We ran derived from HSE06, and from a hydrogen-like model (on r2SCAN's band mass), and from the study of a defect (r2SCAN, against HSE06's band edges) on a hydrogen interstitial defect ($\mathrm{H_{i}}$) in cadmium beryllium oxide (Cd$_{3}$BeO$_{4}$) in Pmn2$_{1}$ and found that its energy of formation of singly positively charged hydrogen with the Fermi energy at the hydrogen donor level is 0.47 eV.
We ran derived from HSE06, and from the study of a defect (r2SCAN, against HSE06's band edges) on a hydrogen interstitial defect ($\mathrm{H_{i}}$) in aluminum vanadate in P3$_{1}$21 and found that its energy of formation of singly positively charged hydrogen with the Fermi energy at the hydrogen donor level is 1.12 eV.
We ran derived from HSE06, and from the study of a defect (r2SCAN, against HSE06's band edges) on a hydrogen interstitial defect ($\mathrm{H_{i}}$) in Ta$_{2}$SiO$_{7}$ in C2/c and found that its energy of formation of singly positively charged hydrogen with the Fermi energy at the hydrogen donor level is 1.89 eV.
When a hydrogen interstitial defect ($\mathrm{H_{i}}$) in Zr$_{3}$SiO$_{8}$ in I-42m is calculated with derived from HSE06, and from the study of a defect (r2SCAN, against HSE06's band edges), the energy of formation of singly positively charged hydrogen with the Fermi energy at the hydrogen donor level is 2.49 eV.
We ran derived from HSE06, and from a hydrogen-like model (on r2SCAN's band mass), and from the study of a defect (r2SCAN, against HSE06's band edges) on a hydrogen interstitial defect ($\mathrm{H_{i}}$) in indium aluminum oxide (InAlO$_{3}$) in Pna2$_{1}$ and found that its energy of formation of singly positively charged hydrogen with the Fermi energy at the hydrogen donor level is 1.55 eV.
When a hydrogen interstitial defect ($\mathrm{H_{i}}$) in beryllium gallium oxide (BeGa$_{2}$O$_{4}$) in R-3 is calculated with derived from HSE06, and from the study of a defect (r2SCAN, against HSE06's band edges), the energy of formation of singly positively charged hydrogen with the Fermi energy at the hydrogen donor level is 2.14 eV.
We ran derived from HSE06, and from the study of a defect (r2SCAN, against HSE06's band edges) on a hydrogen interstitial defect ($\mathrm{H_{i}}$) in barium orthovanadate in R-3m and found that its energy of formation of singly positively charged hydrogen with the Fermi energy at the hydrogen donor level is 1.81 eV.
When a hydrogen interstitial defect ($\mathrm{H_{i}}$) in magnesium zirconium tin oxide (MgZr$_{3}$Sn$_{3}$O$_{13}$) in P6$_{3}$ is calculated with derived from HSE06, and from the study of a defect (r2SCAN, against HSE06's band edges, with one trapped carrier's self-interaction removed), and from the study of a defect (r2SCAN, against HSE06's band edges), the energy of formation of singly positively charged hydrogen with the Fermi energy at the hydrogen donor level is 1.76 eV.
We ran derived from HSE06, and from the study of a defect (r2SCAN, against HSE06's band edges) on interstitial H in Ca2Sc2O5 in Pnma and found that its energy of formation of singly positively charged hydrogen with the Fermi energy at the hydrogen donor level is 1.54 eV.
When interstitial H in BaTiSi3O9 in P-6c2 is calculated with derived from HSE06, and from the study of a defect (r2SCAN, against HSE06's band edges, with one trapped carrier's self-interaction removed), and from the study of a defect (r2SCAN, against HSE06's band edges), the energy of formation of singly positively charged hydrogen with the Fermi energy at the hydrogen donor level is 1.57 eV.
When interstitial H in Bi3NbO7 in C2221 is calculated with derived from HSE06, and from the study of a defect (r2SCAN, against HSE06's band edges), the energy of formation of singly positively charged hydrogen with the Fermi energy at the hydrogen donor level is 1.16 eV.
When a hydrogen interstitial defect ($\mathrm{H_{i}}$) in zinc silicate in R-3 is calculated with derived from HSE06, and from the study of a defect (r2SCAN, against HSE06's band edges), the energy of formation of singly positively charged hydrogen with the Fermi energy at the hydrogen donor level is 2.01 eV.
We ran derived from HSE06, and from the study of a defect (r2SCAN, against HSE06's band edges) on a hydrogen interstitial defect ($\mathrm{H_{i}}$) in TiSi$_{5}$O$_{12}$ in P2 and found that its energy of formation of singly positively charged hydrogen with the Fermi energy at the hydrogen donor level is 2.37 eV.
When a hydrogen interstitial defect ($\mathrm{H_{i}}$) in barium antimonate in P-31m is calculated with derived from HSE06, and from the study of a defect (r2SCAN, against HSE06's band edges, with one trapped carrier's self-interaction removed), and from the study of a defect (r2SCAN, against HSE06's band edges), the energy of formation of singly positively charged hydrogen with the Fermi energy at the hydrogen donor level is 1.52 eV.
When a hydrogen interstitial defect ($\mathrm{H_{i}}$) in aeschynite-type calcium metaniobate is calculated with derived from HSE06, and from the study of a defect (r2SCAN, against HSE06's band edges, with one trapped carrier's self-interaction removed), and from the study of a defect (r2SCAN, against HSE06's band edges), the energy of formation of singly positively charged hydrogen with the Fermi energy at the hydrogen donor level is 1.25 eV.
When a hydrogen interstitial defect ($\mathrm{H_{i}}$) in Sr$_{3}$Ga$_{3}$Ge$_{2}$TaO$_{14}$ in P321 is calculated with derived from HSE06, and from the study of a defect (r2SCAN, against HSE06's band edges), the energy of formation of singly positively charged hydrogen with the Fermi energy at the hydrogen donor level is 1.85 eV.